First-principles data

Bi₃SBr₇ (P3m1) was studied in r2SCAN+rVV10, where its ΔE(VB1–VB2) equals 0.00 eV. Within r2SCAN+rVV10, the Mössbauer hyperfine parameters of 121Sb in Bi₃Ni₄La₄Sb₅ (P-4m2) is found to have an average isomer shift relative to InSb of 1.09 mm/s.